DFT results

crystal; space group; functional; remark; result; experiment
cubic Ti3InB; No. 221; HSE12; -; "Poisson's ratio (Hill average) 0.189; longitudinal speed of sound in a polycrystal 7.255 km/s; transverse speed of sound in a polycrystal 4.494 km/s; elastic Debye temperature 588.1 K"; -
K2AsF5; I4mm; DFT (PBEsol); doubtful: two programs disagree under PBEsol; Poisson's ratio (Hill average) 0.330; -
cubic Be2Zn; No. 227; DFT-LDA; -; "Poisson's ratio (Hill average) 0.221; longitudinal speed of sound in a polycrystal 7.066 km/s; transverse speed of sound in a polycrystal 4.228 km/s; elastic Debye temperature 661.9 K"; -
rhombohedral CrFeF6; No. 148; HISS; not the ground state; "Poisson's ratio (Hill average) -0.026; longitudinal speed of sound in a polycrystal 4.645 km/s; transverse speed of sound in a polycrystal 3.326 km/s; elastic Debye temperature 453.1 K"; -
cubic NbPtGa; No. 216; vdW-DF3-opt1; -; "Poisson's ratio (Hill average) 0.332; longitudinal speed of sound in a polycrystal 4.957 km/s; transverse speed of sound in a polycrystal 2.489 km/s; elastic Debye temperature 316.5 K"; -
Cs3SeO4F; P-43m; PBEsol+D4; -; "Poisson's ratio (Hill average) 0.316; longitudinal speed of sound in a polycrystal 3.083 km/s; transverse speed of sound in a polycrystal 1.599 km/s; elastic Debye temperature 185.7 K"; -
cubic MgPdTe; No. 216; DFT (PBEsol); -; "Poisson's ratio (Hill average) 0.362; longitudinal speed of sound in a polycrystal 4.198 km/s; transverse speed of sound in a polycrystal 1.950 km/s; elastic Debye temperature 236.7 K"; -
cubic TiRu3C; No. 221; SOGGA; -; "Poisson's ratio (Hill average) 0.236; longitudinal speed of sound in a polycrystal 7.628 km/s; transverse speed of sound in a polycrystal 4.484 km/s; elastic Debye temperature 637.4 K"; -
rock-salt VC; -; PET-OMAD-S (machine-learned potential); -; "Poisson's ratio (Hill average) 0.241; longitudinal speed of sound in a polycrystal 9.316 km/s; transverse speed of sound in a polycrystal 5.441 km/s; elastic Debye temperature 872.9 K"; Poisson's ratio = 0.22 (298 K)
monoclinic Tl2Li3I5; No. 12; DFT-LDA; -; "Poisson's ratio (Hill average) 0.314; longitudinal speed of sound in a polycrystal 2.660 km/s; transverse speed of sound in a polycrystal 1.386 km/s; elastic Debye temperature 147.9 K"; -
cubic Zr2Rh6B; No. 225; DFT (PBEsol); -; "Poisson's ratio (Hill average) 0.298; longitudinal speed of sound in a polycrystal 6.104 km/s; transverse speed of sound in a polycrystal 3.273 km/s; elastic Debye temperature 450.9 K"; -
MgLa3N; Pm-3m; DFT (PBEsol); -; "Poisson's ratio (Hill average) 0.253; longitudinal speed of sound in a polycrystal 4.393 km/s; transverse speed of sound in a polycrystal 2.527 km/s; elastic Debye temperature 280.2 K"; -
cubic TiNbMo4; No. 216; DFT (PBEsol); -; "Poisson's ratio (Hill average) 0.377; longitudinal speed of sound in a polycrystal 5.893 km/s; transverse speed of sound in a polycrystal 2.622 km/s; elastic Debye temperature 345.3 K"; -
cubic NaKTe; No. 216; AM05; -; "Poisson's ratio (Hill average) 0.360; longitudinal speed of sound in a polycrystal 2.733 km/s; transverse speed of sound in a polycrystal 1.278 km/s; elastic Debye temperature 125.8 K"; -
cubic MgZr3N; No. 221; r2SCAN meta-GGA; -; "Poisson's ratio (Hill average) 0.276; longitudinal speed of sound in a polycrystal 6.357 km/s; transverse speed of sound in a polycrystal 3.538 km/s; elastic Debye temperature 443.8 K"; -
cubic MgHfF6; No. 225; DFT (PBEsol); -; "Poisson's ratio (Hill average) 0.291; longitudinal speed of sound in a polycrystal 5.570 km/s; transverse speed of sound in a polycrystal 3.023 km/s; elastic Debye temperature 400.1 K"; -